{"compound": "ScZrRuPt", "space_group": "I-4m2", "method": "GGA-PBEsol", "lattice constant a [Å]": 4.577, "lattice constant c [Å]": 6.514, "density [g/cm³]": 10.52, "mean distance to the nearest neighbour [Å]": 2.809, "mean distance from Pt to its 8 nearest neighbours [Å]": 2.809}
{"compound": "KCuH2", "space_group": "I-42d", "method": "HSE", "lattice constant a [Å]": 5.392, "lattice constant c [Å]": 7.563, "density [g/cm³]": 3.162, "mean distance to the nearest neighbour [Å]": 1.978}
{"compound": "AlBN2", "space_group": "Pm", "system": "+1% uniaxial strain along [100]", "method": "r²SCAN+rVV10", "lattice constant a [Å]": 3.158, "lattice constant b [Å]": 2.781, "lattice constant c [Å]": 4.431, "density [g/cm³]": 2.874, "mean distance to the nearest neighbour [Å]": 1.528, "shortest distance from N to its first shell of neighbours [Å]": 1.369}
{"compound": "GeSi3", "space_group": "R3m", "system": "+1.6% biaxial strain in the (0001) plane", "method": "r²SCAN", "lattice constant a [Å]": 3.945, "lattice constant c [Å]": 18.91, "density [g/cm³]": 3.067, "mean distance to the nearest neighbour [Å]": 2.377, "shortest distance from Si to its first shell of neighbours [Å]": 2.353, "longest distance from Si to its first shell of neighbours [Å]": 2.413}